Crystal; Space group; Case; Method; Remark; Result
monoclinic HfO₂; -; defect pair of tungsten replacing hafnium and aluminum replacing hafnium, lowest-energy configuration for each charge state; DD-r²SCAN; "the supercell may bias an open shell's anisotropy; not checked against measurements"; "lowest of the three principal elastic dipole components, charge -1, Fermi level pinned to the VBM (positive = lattice dilation) -20.7 eV; elastic dipole P_mid (intermediate eigenvalue, positive for outward expansion of the crystal), charge -1, E_F = VBM -6.6 eV; largest elastic dipole eigenvalue at charge -1, Fermi energy at the valence-band maximum (positive if the lattice expands) -5.3 eV"
alpha-Al2O3; R-3c; Cl on O's site next to Ga on Al's site, in its lowest form at each charge; DD-r²SCAN; not checked against measurements; "lowest of the three principal elastic dipole components, charge -1, Fermi level pinned to the VBM (positive = lattice dilation) 26.8 eV; elastic dipole P_mid (intermediate eigenvalue, positive for outward expansion of the crystal), charge -1, E_F = VBM 46.7 eV; largest elastic dipole eigenvalue at charge -1, Fermi energy at the valence-band maximum (positive if the lattice expands) 54.4 eV"
ordered Hf₀.₅Zr₀.₅O₂; No. 7; defect pair of titanium replacing hafnium and magnesium replacing hafnium, ordered alloy, lowest-energy configuration for each charge state; r2SCAN; not checked against measurements; "lowest of the three principal elastic dipole components, charge -2, Fermi level pinned to the VBM (positive = lattice dilation) -4.8 eV; elastic dipole P_mid (intermediate eigenvalue, positive for outward expansion of the crystal), charge -2, E_F = VBM 0.4 eV; largest elastic dipole eigenvalue at charge -2, Fermi energy at the valence-band maximum (positive if the lattice expands) 1.1 eV"
wurtzite GaN; P63mc; F on N's site next to Zn on Ga's site, in its lowest form at each charge; HSE06; not checked against measurements; "lowest of the three principal elastic dipole components, charge -1, Fermi level pinned to the VBM (positive = lattice dilation) 0.3 eV; elastic dipole P_mid (intermediate eigenvalue, positive for outward expansion of the crystal), charge -1, E_F = VBM 9.1 eV; largest elastic dipole eigenvalue at charge -1, Fermi energy at the valence-band maximum (positive if the lattice expands) 15.1 eV"
4H-SiC; No. 186; defect pair of fluorine at an interstitial site and sulfur replacing carbon, lowest-energy configuration for each charge state; r2SCAN; not checked against measurements; "lowest of the three principal elastic dipole components, charge -1, Fermi level pinned to the VBM (positive = lattice dilation) 23.9 eV; elastic dipole P_mid (intermediate eigenvalue, positive for outward expansion of the crystal), charge -1, E_F = VBM 26.6 eV; largest elastic dipole eigenvalue at charge -1, Fermi energy at the valence-band maximum (positive if the lattice expands) 28.7 eV"
zincite (ZnO); -; defect pair of lithium replacing zinc and lithium replacing zinc, lowest-energy configuration for each charge state; HSE06; not checked against measurements; "lowest eigenvalue of the elastic dipole tensor in charge state 0 (positive for lattice expansion) -1.1 eV; median of the three elastic dipole tensor eigenvalues for the defect with charge 0 (positive when the crystal tends to expand) 2.2 eV; largest eigenvalue of the defect force-dipole tensor at charge 0 (positive when the defect expands the lattice) 5.7 eV"
zinc-blende GaAs; No. 216; defect pair of beryllium replacing gallium and arsenic on the gallium site, lowest-energy configuration for each charge state; DD-r²SCAN; -; "lowest eigenvalue of the elastic dipole tensor in charge state 0 (positive for lattice expansion) -2.9 eV; median of the three elastic dipole tensor eigenvalues for the defect with charge 0 (positive when the crystal tends to expand) -2.9 eV; largest eigenvalue of the defect force-dipole tensor at charge 0 (positive when the defect expands the lattice) -1.4 eV"